When cesium iron molybdenum oxide (CsFeMo2O8) (space group #147) is calculated with r2SCAN+U, the Mo–O nearest-neighbor distance is 1.72 angstrom, the Fe–O nearest-neighbor distance is 2.00 angstrom and the Cs–O nearest-neighbor distance is 3.29 angstrom.
When BaNiO6Te (space group #149) (T = 600 K) is calculated with r2SCAN+U, the phonon frequency below which 50% of the heat is carried is 77 1/cm and the phonon frequency below which 90% of the heat is carried is 251 1/cm.